DFT results

With r2SCAN meta-GGA, we obtain for a (201) slab of CaGa$_4$O$_7$ in C2/c a specific surface energy of 1.2 J m⁻². Calculations on Mn$_3$ZnGa$_4$ in P4/mmm with r2SCAN meta-GGA yield a calculated density of 7.37 g/cc, an energy relative to competing phases of 29 meV per atom, a cohesive energy of 2.97 eV/atom and a density of states at the Fermi level of 0.35 per eV per atom. Calculations on B on Si's site in BeAl2SiP4 in Pc with the study of a defect (r2SCAN, against HSE06's band edges) yield an E$_{form}$ (mid-gap Fermi level, growth conditions favoring the defect) of 1.00 eV. Calculations on Pd$_3$Au$_3$Zn$_2$Al$_4$ in P$\bar{3}$m1 with r2SCAN meta-GGA yield a calculated density of 10.65 g/cc, an energy relative to competing phases of 59 meV per atom, a cohesive energy of 3.87 eV/atom and a density of states at the Fermi level of 0.23 per eV per atom. Calculations on Ta5Si11 in C222 with r2SCAN meta-GGA yield a calculated density of 8.74 g/cc, an energy relative to competing phases of 74 meV per atom, a cohesive energy of 6.05 eV/atom and a density of states at the Fermi level of 0.30 per eV per atom. Calculations on Rb$_4$BaSrTh$_2$O$_8$ in C2/m with G0W0@r2SCAN yield a quasi-particle gap from single-shot GW of 5.03 eV. With r2SCAN meta-GGA, we obtain for a (110) slab of Hf$_2$ZrTa$_2$Fe$_2$Os$_5$Ir$_3$Al$_5$ in C2 (ISPIN = 1) (remark: may be polar) a specific surface energy of 3.1 J m⁻². Calculations on CaU$_2$O$_2$Cl$_{10}$ in P$\bar{1}$ with r2SCAN+rVV10 yield a cell volume per atom of 26 Å3/atom.